First-principles data

[DFT (r2SCAN)] Mg3S9Y4 (space group I4_1/amd, no. 141), face: (0 0 1): area fraction of {001} facets in the Wulff shape = 9 %